compound  space group  case  functional  remark  result
Cl-terminated (-111) surface of monoclinic HfO$_{2}$ with 9.2 Cl atoms per nm²  -  ligand transfer Cl* + BBr3 → Br* + BClBr2, which hands Br to a top Hf atom (originally bonded to 4 O and 3 Cl), 1.31 nm² supercell  rev-vdW-DF2//r2SCAN+rVV10  r2SCAN+rVV10 missed its lab check on barriers; a far lower form of the product probably exists; a lower path may exist; includes the strain of a crowded layer  reverse barrier from the adsorbed products 1.42 eV
amorphous SiO2 with 4.1 OH per nm²  -  reaction Mo(cht)(CO)3 → Mo(cht)(CO)2* + CO (Mo(cht)(CO)3 = tricarbonyl(cycloheptatriene)molybdenum) at a full inhibitor layer of bis(dimethylamino)dimethylsilane (bound by SiMe2(NMe2)2 + H* → SiC4H12N* + C2H7N; 2.1 per nm²), 1.45 nm² cell  ωB97M-V//r2SCAN+rVV10  not checked against measurements; one patch of a glass that a learned potential made; other bonds change too; the slab has a lower form  final-state energy with products adsorbed, relative to reactants at infinite separation 0.45 eV; energy of the separated products relative to the separated reactants 0.59 eV
cyclo[CCHCHCHCHCH]* + * → cyclo[CCCHCHCHCH]* + H* over Ru(0001)  -  -  rev-vdW-DF2  not checked against measurements  reaction energy with each species adsorbed separately 0.42 eV
solid Ga(MeCN)Cl3  -  molecular crystal, space group P21/c  PBE0-D4//rev-vdW-DF2  the same calculation in rev-vdW-DF2 missed its lab check on differences between like compounds  electronic energy change on sublimation (no vibrational terms) 119.6 kJ/mol; sublimation enthalpy ΔH$_{sub}$ at 298 K 114.9 kJ/mol; D4 term of the sublimation energy excluding zero-point and thermal effects 72.1 kJ/mol
(2×1) Si(100) with F on every dimer atom, one each  -  etch step (*Si)2(*SiF)Si• + SF6(g) → (*Si)2(*SiF)SiF + SF5(g) (the dangling bond taking F from SF6), 1.18 nm² supercell  RPBE//r2SCAN+rVV10  r2SCAN+rVV10 missed its lab check on barriers; semilocal DFT tends to lower or remove radicals' barriers  forward activation barrier starting from the adsorbed reactant 0.13 eV; TS energy relative to separated reactants 0.36 eV; effective activation energy E$_{a}$,eff (largest uphill climb from any state to a later one, desorption included) 0.36 eV
one Cr atom on free-standing nanoporous graphene with a F-terminated one-ring pore (6 C atoms removed, 6 rim atoms each bonded to one F)  -  -  r2SCAN+rVV10  this method missed its lab check  E$_{TS}$ − E$_{free}$ atom for penetration through the sheet 0.16 eV; energy relative to bulk Cr at the transition state for passing through 3.91 eV; energy at the through-sheet saddle point with respect to an adatom on the defect-free sheet 0.58 eV
cyclo[CH(SiH)CHCHCHCH] adsorbed on Si-terminated NiSi2(111)  -  -  r2SCAN+rVV10//rev-vdW-DF2  the same calculation in rev-vdW-DF2 missed its lab check  formation energy E$_{f}$ with respect to gaseous SiH$_{4}$, CH$_{4}$ and H$_{2}$ 5.42 eV
interstitial O in a non-crystalline In-Ga-Zn mixed oxide (In:Ga:Zn = 1:1:2 by moles of metal)  -  at a site where it rests at charge 0 as a peroxide ion, with O bonded to Ga at 1.89 Å, Ga at 1.97 Å, and O bonded to Zn at 2.10 Å, In at 2.14 Å, Fermi level at the conduction band minimum, against ½O2  r²SCAN  a learned potential made the glass; not checked against measurements, and a related check on crystals missed; one site in one model; includes a lasting rearrangement of the glass  E^f (q = -2) -0.99 eV
dissociative ionization of gaseous AlBrI into AlI + Br⁺ + 2 e⁻ by electron impact  -  -  B2GP-PLYP-D3(BJ)//ωB97X-D3(BJ)  not checked against measurements  thermochemical threshold at 0 K 14.09 eV
gaseous Ba(dmamp)2  -  dmamp: 1-dimethylamino-2-methyl-2-propoxo  PBE0-D3(BJ)  -  Ba-L bond length (L bound through O) 2.335 Å; Ba-L bond length (L bound through N) 2.867 Å; IAO partial charge of the central Ba atom 1.88 e; Bader charge of the central Ba atom 1.55 e
free pair of neutral aluminum and cobalt atoms  -  lab energies for Co on stationary Al, classical scattering off the repulsive wall of the lowest electronic state found  scalar-relativistic r2SCAN  not checked against measurements  stopping cross section due to elastic nuclear collisions at 318 eV 386 eV Å²; stopping cross section due to elastic nuclear collisions at 955 eV 696 eV Å²; stopping cross section due to elastic nuclear collisions at 3184 eV 1110 eV Å²; stopping cross section due to elastic nuclear collisions at 9553 eV 1530 eV Å²
the first transition state in the aqueous oxidation of the Si-Si bond of SiH2-SiH2 in the ring SiH2(SiH2)3 (a cluster model of amorphous silicon) by HO2⁻  -  3 further explicit waters, etchant at 1 mol/L, multistep oxidation; at this point: Si-O forms  B3LYP-D4/C-PCM  -  silicon–silicon separation along the bond to the leaving group 2.363 Å; unsigned wavenumber of the imaginary mode 76 1/cm
tungsten mononitride (WN)  Pm-3m, #221  F at a vacancy trap on the N sublattice, F coordinated by 4 W and 8 N, vacancy formation energy included, F from HF releasing H$_{2}$, removed N referenced to elemental N  PBEsol on rescaled r2SCAN geometries  not checked against measurements  dissolution energy neglecting zero-point vibrations 1.88 eV; heat of solution with the ZPE correction calculated in r2SCAN 1.83 eV
gaseous IrCl2Br  -  name: bromodichloroiridium  ωB97X-D3(BJ)  -  center–ligand internuclear distance R(Ir–Cl) 2.182 Å; Ir–Br separation 2.311 Å; θ(Br–Ir–Cl) 103 degrees; chlorine–iridium–chlorine angle 155 degrees
amorphous phase of In-Ga-Zn-O with 4:1:1 cation stoichiometry  -  H atom (of a hydroxyl; nearest O at 1.002 and 1.52 Å; its O has In at 2.16 Å (which has 6 O), Zn at 2.21 Å (5 O), In at 2.40 Å (5 O)) at interstitial H (charge -1; as a hydroxyl; nearest metals In at 2.6 Å, In at 2.6 Å, Zn at 2.7 Å, In at 2.8 Å and In at 2.8 Å)  HSE06 on r2SCAN geometries  such values missed their lab check, which had only other elements; a learned potential made the glass; metals trap two of the electrons, and in HSE06 such forms are almost never as stable as charge +1  ²H quadrupole coupling constant C_Q 0.180 MHz; EFG asymmetry parameter η 0.05
H$_{2}$SO$_{4}$-induced Si–O bond scission in Si(CH$_{3}$)(OH)$_{2}$–OSiH$_{3}$ (low-k OSG cluster model) in water  -  associative reaction path, 1 M etchant as a preformed complex, 3 added explicit waters  ωB97M-V/SMD//B3LYP-D4  this method missed its lab check  ΔE$_{elec}$ of the reactant complex vs. separated reactants -56.3 kJ/mol; E$_{elec}$ rel. to isolated reactants (TS1, Si-O formation/H transfer) -8.5 kJ/mol; electronic energy of the adduct intermediate relative to the separated reactants -16.6 kJ/mol; E$_{elec}$(TS2, Si–O breaking and H transfer) − E$_{elec}$(separated reactants) 18.7 kJ/mol; electronic energy of the product complex relative to the isolated reactants -35.0 kJ/mol
HZO (HfZrO$_{4}$)  Pc, #7  migration of the Mn interstitial, an ordered alloy, path: the lowest for long-range travel along one line, charge 0  HSE06  a change of spin could lower the barrier; a rival form or path lies close; the supercell may bias an open shell's anisotropy; not checked against measurements  rate of change of the diffusion barrier with equibiaxial tensile strain in the (001) plane -159 meV/%; slope of the hopping barrier versus tensile strain for uniaxial loading along [100] -54 meV/%
amorphous InGaZnO4 of low density (4.75 g/cm³)  -  O atom (bonded to 2 In and 1 Zn; 2.85 Å from the defect) at an O vacancy (charge 0; the missing O was bonded to 1 In and 2 Zn; nearest metals In at 2.0 Å, Zn at 2.2 Å, Zn at 2.6 Å, Ga at 3.1 Å and Ga at 3.3 Å)  r²SCAN  such values missed their lab check; a learned potential made the glass; includes a lasting rearrangement of the glass  ¹⁷O quadrupolar coupling constant C_Q 4.87 MHz; EFG asymmetry parameter η 0.50
bixbyite indium(III) oxide  Ia-3, #206  C$_\text{O}$–V$_\text{O}$ complex, charge state 0  r²SCAN  such values missed their lab check  initial-state O 1s core-level shift ΔE$_{B}$ with respect to the perfect crystal for the atom at 3.9 Å from the defect centre 0.66 eV; initial-state O 1s core-level shift ΔE$_{B}$ with respect to the perfect crystal for the atom at 4.3 Å from the defect centre -0.23 eV; initial-state O 1s core-level shift ΔE$_{B}$ with respect to the perfect crystal for the atom at 4.4 Å from the defect centre 0.29 eV
gaseous SOF4⁺  -  doublet, cation of: thionyl tetrafluoride  ωB97X-D3(BJ)  -  zero point energy (ZPE) 0.484 eV; min. harmonic vib. freq. 194 1/cm; highest harmonic frequency 1120 1/cm
surface dissociation step AlH$_{3}$I* + * → AlH$_{2}$I* + H* on Al/Sc-terminated Al$_{3}$Sc(111)  -  -  harmonic transition-state theory on r2SCAN+rVV10//rev-vdW-DF2  the same calculation in rev-vdW-DF2 missed its lab check on barriers; a pose with a barely broken bond is lower; the saddle has no imaginary mode on a rigid slab  lg(k$_{fwd}$/s⁻¹) at 200 °C 12.2; lg(k$_{fwd}$/s⁻¹) at 300 °C 12.2; lg(k$_{fwd}$/s⁻¹) at 400 °C 12.3
CrB-type calcium monosilicide  -  -  LAK  not checked against measurements  ballistic conductance per unit area across the (111) plane 0.238 ×10¹⁵ S/m²; mean ballistic G/A, averaged over all planes 0.211 ×10¹⁵ S/m²
4H-SiC  P63mc  interstitial Ta, 4H polytype, charge 0, spin 1/2, about C3v symmetry, nucleus: Si with 4 C at 1.78 to 2.01 Å and 1 Ta at 2.25 Å, 2.25 Å from the atom with the most spin, mean of 3 alike  r2SCAN on HSE06 geometries  the isotropic part lacks core polarization  ²⁹Si Fermi contact term 8.61 MHz; anisotropic ²⁹Si hyperfine constant b (A∥ = a + 2b) -2.06 MHz
sulfur-doped GaAs (F-43m) with a dopant concentration of 6.9×10²⁰ atoms/cm³ (3.12% of the arsenic replaced)  -  without spin-orbit coupling, periodic arrangement of neutral dopant atoms, undoped bulk r2SCAN cell dimensions  TASK on r2SCAN geometries  the same calculation in HSE06 missed its lab check; the sampled k-points may miss some valleys  Fermi level relative to the valence band maximum 2.136 eV; energy upshift ΔE of the fundamental absorption edge 0.657 eV; m*$_{opt}$ (electrons) 0.224 mₑ; unscreened plasma frequency 2.06 eV
bare W(110) slab  -  reaction HfCl4 → HfCl3* + Cl* at a full inhibitor layer of diethyl disulfide (bound by Et2S2 → 2 C2H5S*; 2.7 per nm²), less one molecule per cell,, supercell area 1.48 nm², p$_{gas}$ = 10 Pa  transition-state theory on r2SCAN+rVV10  not checked against measurements; from a constrained structure, not a true saddle; the inhibitors move aside, over an unknown barrier; the rate leaves out the wait in a deeper state, so may be far too fast; the top may be a constrained point on the way into the layer; with estimated vibrations  Arrhenius E$_{a}$ of the reaction from the adsorbed state at 250 °C 0.00 eV; log10 of the pre-exponential factor for the reaction from the adsorbed state in s⁻¹ at 250 °C 12.1; log10 of the rate constant from the adsorbed state in s⁻¹ at 250 °C 12.0; log10 of the backward rate constant (s⁻¹) at 250 °C -4.9; base-10 logarithm of the reactive sticking coefficient, 250 °C -0.1
O2 adsorbed on TiN(111), with a full layer of O in the places of the next N  -  coverage 1.08 per nm², reacted: split into 2 × O (on Ti), 1 O-O bond opened  RPBE  not checked against measurements; an idealized termination; other products may be lower  reactive chemisorption energy, gas-phase reference (negative = exothermic) -4.29 eV
reactant complex of the gas-phase abstraction Ru(CH2CHCHCH2)(PhEt) + CH3 → Ru(cyclo[C(CHCH3)CHCHCHCHCH])(CH2CHCHCH2) + CH4  -  doublet; PhEt: ethylbenzene  PBE0-D3(BJ)//ωB97X-D3(BJ)  not checked against measurements  enthalpy relative to the separated reactants at 298 K -8.1 kJ/mol
conversion of H$_{2}$O + Si(OH)$_{3}$(CH$_{2}$Si(OH)$_{3}$) to Si(OH)$_{3}$(CH$_{3}$) + Si(OH)$_{4}$ in water  -  un-ionized molecules at 1 M in pure water, without explicit solvation  ωB97M-V/SMD//B3LYP-D4  checked against only a few measurements  ΔG at 25 °C -92.5 kJ/mol; Δ$_{r}$E (electronic) -73.6 kJ/mol
gaseous GeF2(NH2)  -  name: amidodifluorogermanium  ωB97M-V without VV10//ωB97X-D3(BJ)  -  total dipole moment 3.87 D
a-Si$_{3}$N$_{4}$ slab terminated by NH$_{2}$ (4.3 nm⁻²) and NH (4.3 nm⁻²)  -  (1-ethyl-1,4-cyclohexadiene)(ethylbenzene)ruthenium adsorbed on a full inhibitor layer of acetylacetone (enol) (bound by Hacac + NH2* → C5H7O2* + NH3; 3.4 per nm²), surface cell area 1.16 nm²  HSE06-D3(BJ)//r2SCAN+rVV10  not checked against measurements; crowded by its periodic images; one patch of a glass that a learned potential made; the slab has a lower form  molecular adsorption energy (negative if bound) -0.93 eV
SiO$_{2}$/4H-SiC(11-20)  -  Si atom (bonded to 3 C at 1.88 to 1.97 Å and 1 Si at 2.44 Å; 1.9 Å from the defect's centre; 2.4 Å into the 4H-SiC from the interface) at a C vacancy (charge -2; 3.8 Å into the 4H-SiC from the interface) in a stack  PBEsol ΔSCF on HSE06 geometries  atoms' shifts narrowly missed their lab check; one small model of the interface; the frozen core made Si's shifts 12% too large in test molecules  Si 2p BE shift (reference: mean peak position inside defect-free 4H-SiC) -1.64 eV; initial-state contribution to the Si 2p core-level shift relative to the mean line position inside defect-free 4H-SiC -1.39 eV; core-hole screening component of the silicon 2p XPS shift from the mean peak position inside the 4H-SiC without the defect -0.25 eV
dissociation of adsorbed CH$_{3}$CH(CH$_{3}$)CH$_{3}$ into CH$_{3}$CH(CH$_{2}$)CH$_{3}$* and H* on Al-terminated Al$_{3}$Ta(110)  -  -  r2SCAN+rVV10//rev-vdW-DF2  the same calculation in rev-vdW-DF2 missed its lab check  E$_{TS}$ − E$_{IS}$, with the adsorbed reactant as initial state 1.74 eV; transition-state energy referenced to the vapour-phase reactant 1.39 eV